Calculated properties

[DFT (r2SCAN)] amorphous InGaZnO4, Ga atom (bonded to 4 O; to 5 O without the defect; 2.45 Å from the defect) at interstitial H (charge +1; as a hydroxyl; nearest metals Ga at 2.4 Å, Zn at 2.6 Å, Ga at 2.6 Å, Ga at 3.1 Å and Zn at 3.1 Å) (remark: such values missed their lab check; a learned potential made the glass; the sign means little, as η is near 1): ⁷¹Ga QCC (C_Q) = 16.2 MHz, quadrupole asymmetry parameter η = 0.93